Computed values

Within HSEsol, a (010)-oriented surface of monoclinic Cu2SnS3 (5.8 Å thin film) is found to have a calculated minimum direct band gap of 1.148 eV.